First-principles data

| formula | symmetry | method | formation energy [eV/atom] | experiment |
|---|---|---|---|---|
| niobium(III) nitride | Fm-3m | PBEsol | -1.21 | NbN (ε, hexagonal, P63/mmc): formation enthalpy = -234 kJ/mol |